First-principles data

Q: What does HSE06 give for tetragonal Nb2Ni (P4/nmm)?
A: The average DOS within approximately ±0.4 eV of the Fermi level is 0.697 states/eV per atom.

Q: What does PBEsol+U give for the (100) surface of PuOBr (P4/nmm) (8.1 Å film)?
A: The theoretical bandgap energy is 2.34 eV.

Q: What does r2SCAN give for the (101) surface of Co4Cu (I4/m) (8.9 Å film)?
A: The E_vac − E_F is 4.15 eV.

Task: estimate the PBEsol result for a hexagonal ScCuGe(10-10) slab (P-62m) (22.3-Å-thick slab).
Answer: average DOS within approximately ±0.2 eV of the Fermi level 0.261 states/eV per atom

Q: What does PBEsol give for an In-for-Rh substitution in rhombohedral Ca3CoRhO6 (R-3c) (1 of 4 replaced)?
A: The net spin magnetic moment per cell is 15.98 μB and the largest local magnetic moment (spin contribution) is 2.716 μB.

Task: estimate the LDA result for the (100) surface of OsBiSe (P21/c) (12.0 Å film).
Answer: theoretical bandgap energy 0.00 eV

Q: What does LDA give for a tetragonal YZr4Ru5(101) slab (P4/mmm) (9.6-Å-thick slab)?
A: The average DOS within approximately ±0.2 eV of the Fermi level is 0.429 states/eV per atom.

Task: estimate the TM result for an orthorhombic BaCaZnAs2(110) slab (Cmc2_1) (8.4-Å-thick slab).
Answer: electron affinity χ 1.81 eV

Q: What does r2SCAN give for a neutral Kr interstitial in rhombohedral KInH (R-3m) (24 atoms per supercell, pure elements as reference)?
A: The energy of formation is 0.35 eV.

Q: What does mBEEF give for orthorhombic LaBi2Sb2 (Cmcm)?
A: The average DOS within approximately ±0.2 eV of the Fermi level is 0.473 states/eV per atom.

Q: What does PBEsol give for neutral Se on the Sn site in tetragonal Ag2CuSnSe4 (I-42m) (32-atom host supercell)?
A: The average DOS within approximately ±0.4 eV of the Fermi level is 0.470 states/eV per atom.

Q: What does HSE06 give for a neutral S-on-Se antisite (site 5 of 5) in a sheet of TiSn4S5Se5 (30-atom cell)?
A: The geometric thickness (center to center of the outermost atoms) is 3.169 angstrom, the mean radial shift ⟨Δr⟩ of the defect's first neighbours (negative if inward) is -0.018 angstrom and the max. displacement of host atoms is 0.074 angstrom.

Task: estimate the r2SCAN result for a Ba-for-Sr substitution (12-fold site) in trigonal Sr9In3O2 (P-3m1) (1 of 18 replaced).
Answer: unit cell dimension a 7.501 angstrom, c-axis lattice parameter 9.194 angstrom, average bond length at the dopant site (2 nearest neighbors) 2.809 angstrom and ΔV_atom/V_atom 1.229 %

Task: estimate the N12 result for Rh substituting for Ge (site 1 of 2) in Pt2Ge (P31m) (1 in 9) (remark: doubtful: it includes the strain energy of another functional's geometry).
Answer: energy of substitution 3.11 eV

Q: What does r2SCAN+rVV10 give for monoclinic RhTeBr (P2_1/m)?
A: The electron effective mass m* is 0.36 m_e.

Q: What does PBEsol give for a monoclinic CoPdNi3(010) slab (Cm) (3.8-Å-thick slab)?
A: The E_vac − E_F is 4.63 eV.

Q: What does PBEsol give for an As-for-Pt substitution in Cr3Si-type Mo3Pt (x_As = 6.25%)?
A: The average DOS within approximately ±0.4 eV of the Fermi level is 0.955 states/eV per atom.

Q: What does HISS give for a neutral Tl vacancy in TlSnCl3 (R-3) (30-atom cell)?
A: The theoretical largest gap near E_F is 3.206 eV, the theoretical occupied-unoccupied gap is 1.097 eV, the net spin magnetic moment per cell is 1 μB and the largest local magnetic moment (spin contribution) is 0.273 μB.

Q: What does SevenNet-0 (machine-learned potential) give for the (100) surface of CaY2O2 (I4/mmm) (7.8 Å film)?
A: The E_surf is 0.54 J m-2.

Q: What does BEEF-vdW give for a tetragonal SrAgIn2Sn(100) slab (I4mm) (6.9-Å-thick slab)?
A: The theoretical bandgap energy is 0.00 eV.

Q: What does SCAN+rVV10 give for tetragonal Hf4TaN4 (I4/m)?
A: The average DOS within approximately ±0.2 eV of the Fermi level is 0.270 states/eV per atom.

Task: estimate the SCAN+rVV10 result for the (100) surface of NbMo4 (I4/m) (10.6 Å film) (remark: doubtful: it includes the strain energy of another functional's geometry).
Answer: E_surf 3.53 J m-2

Q: What does r2SCAN give for a Ga-for-Al substitution in Heusler ScPd2Al (1 of 8 replaced)?
A: The average DOS within approximately ±0.4 eV of the Fermi level is 0.479 states/eV per atom.

Task: estimate the r2SCAN result for a (001) film of LaIrGe2 (around 9 angstroms thick, outermost iridium swapped out for nickel).
Answer: average DOS within approximately ±0.2 eV of the Fermi level 0.472 states/eV per atom